LAK on r2SCAN geometries gives an O atom (bonded to 2 In and 1 Zn; 3.39 Å from the defect) at an O vacancy holding one H (charge +1; as H on metal; the missing O was bonded to 1 Ga and 3 Zn; nearest metals Ga at 1.9 Å, Zn at 2.1 Å, Zn at 2.7 Å, Zn at 3.3 Å and Zn at 3.4 Å) in a-InGaZnO₄ (low density, 5.53 g/cc) (remark: such values missed their lab check; a learned potential made the glass) an electric quadrupole coupling constant C_Q of the O-17 nucleus of 4.09 MHz.